Computed values

| Formula | Space group | System | experimental value | Method | Remark | Result |
|---|---|---|---|---|---|---|
| Mn3P (001) | No. 63 | 6.9 Å thick film | - | GGA-PBEsol | not the ground state; doubtful | surface energy per unit area 2.67 J/m2 |
| AgYSe2 (11-20) | No. 164 | 12.1 Å thick film | - | DFT-LDA | - | valence band maximum below the vacuum level 5.55 eV |
| GaAl3As4 | P3m1 | Sn substituting for Ga (site 2 of 2), 25% Sn | - | mBEEF | doubtful: the moment doesn't fit the electron count, so bands are partly filled on this k-mesh | net spin magnetic moment per cell 0.714 μ_B; largest single-site spin moment (m_max) 0.134 μ_B |
| cubic double perovskite BiLuBa2O6 | - | - | - | r²SCAN | - | calculated width of the largest electronic gap close to EF 2.316 eV; calculated HOMO-LUMO gap 2.316 eV |
| Mo2Na8N4SO3 | No. 1 | - | - | r²SCAN | doubtful: the cell and its end members may not have kept one structure | excess enthalpy over a mechanical mixture of P-1 Na4MoN2O2 and P-1 Na4MoN2S2 16.62 meV per atom |
| 4Hb-tantalum(IV) sulfide | No. 194 | Nb_Ta center (site 1 of 2), 1 of 12 replaced | - | rVV10 | - | N(E) within ~0.4 eV of EF 0.552 states/eV per atom |
| GaIn3P3As | No. 38 | neutral Ga_As center, 32 atoms per supercell, pure elements as reference | - | r2SCAN+D3(BJ) | - | formation enthalpy 2.26 eV |
| VFeSb | P63/mmc | (10-10) surface, 11.3 Å film | - | r²SCAN | - | surface energy per unit area 0.80 J/m2 |
| BaCaCo5Ge4 | Cm | - | - | PET-OMat-S (machine-learned potential) | - | volume per atom 18.1 Å3/atom |
| MgYZn | P-62m | (10-10) surface, 19.3 Å film | - | r²SCAN | - | N(E) within ~0.2 eV of EF 0.830 states/eV per atom |
| GaNi2Ti2 | No. 127 | - | - | DFT-LDA | - | N(E) within ~0.4 eV of EF 0.670 states/eV per atom |
| V2O5 | P-1 | Lu substituting for V (5-fold site), 1 in 8 | undoped V2O5 (Pmmn): band gap = 2.23 eV | TPSSh | doubtful: the moment doesn't fit the electron count, so bands are partly filled on this k-mesh | calculated width of the largest electronic gap close to EF 1.357 eV; calculated HOMO-LUMO gap 0.000 eV; net spin magnetic moment per cell 1.25 μ_B; largest single-site spin moment (m_max) 0.892 μ_B |